We ran rSCAN on potassium rhodium sulfide (KRhS2) (No. 164) and found that its calculated band gap is 1.31 eV.
When CsRbTl2Hg2S4 (No. 3) is calculated with HSE06, the calculated band gap is 2.46 eV.
When the La-Ag-Zn compound LaAg3Zn (No. 8) is calculated with r2SCAN+SOC, the calculated band gap is 0.00 eV.
In the lab, unstrained CuAlS2 (chalcopyrite, I-42d) shows a band gap of 3.49 eV (direct). When chalcopyrite CuAlS2 (I-42d) (+3% biaxial strain in the (110) plane) is calculated with HISS, the calculated band gap is 3.67 eV.
When InGa2AlP4 (P-42m) is calculated with vdW-DF3-opt1, the calculated band gap is 1.29 eV.
When titanium telluride (Ti2Te) (No. 194) is calculated with TM, the calculated band gap is 0.00 eV.
When bismuth oxyselenide (No. 139) (uniaxial strain ε = -1% along [100]) is calculated with HSE06, the calculated band gap is 1.06 eV.
When silver bismuth sulfide (AgBi3S6) (No. 2) (+1.6% axial strain along [010] at fixed cross-section) is calculated with HSE06, the calculated band gap is 0.00 eV.
As measured, unstrained MgSiN2 (Pna21) has a band gap of 5.6 eV (X-ray emission and absorption). When chalcopyrite MgSiN2 (I-42d) (+3% uniaxial strain along [110]) is calculated with WC, the calculated band gap is 3.45 eV.
We ran HSE12s+SOC on the Ba-Pt-Ni compound BaPt2Ni (No. 166) and found that its calculated band gap is 0.00 eV.
When 3R-MoS2 (R3m) is calculated with HSE06+D3, the calculated band gap is 1.58 eV.
We ran revPBE0 on SnSi5 (I-4m2) (-1.5% uniaxial strain along [001]) and found that its calculated band gap is 1.51 eV.